First-principles data

wurtzite GaN, complex of a Cd atom occupying a Ga lattice site and a Cd atom occupying a Ga lattice site, charge +1, spin 3/2, about C1 symmetry, nucleus: Ga with 4 N at 1.94 Å, 3.86 Å from the atom with the most spin
functional: r²SCAN on HSE06 geometries
e²qQ/h for ⁶⁹Ga: 6.79 MHz
net spin within the atom's Voronoi cell: -0.003 electrons

β-Ga2O3 in C2/m, Ti on Ga's site next to interstitial H, charge +1, spin 1/2, on the Ga site with 6 O at a mean 2.00 Å, about C1 symmetry, nucleus: Ga with 6 O at 1.92 to 2.13 Å, 3.19 Å from the atom with the most spin
functional: HSE06 hybrid DFT
e²qQ/h for ⁶⁹Ga: 19.4 MHz
η: 0.19
net spin within the atom's Voronoi cell: 0.003 electrons
s-projected spin magnetization within the atom's PAW sphere: 0.003 electrons
site-projected net spin of p character (PAW sphere): 0.001 electrons